[GGA-PBEsol] IrAl (Pm-3m), randomly placed Mg atoms on Al sites, 6.1 per 100 lattice sites, or 12% of the Al sites: typical Mg–Mg NN distance = 3.39 angstrom, typical separation of Mg from its nearest Al neighbour = 2.97 angstrom, typical separation of Mg from its nearest Ir neighbour = 2.61 angstrom, typical Al–Al NN distance = 2.99 angstrom, typical separation of Al from its nearest Ir neighbour = 2.56 angstrom, typical Ir–Ir NN distance = 2.96 angstrom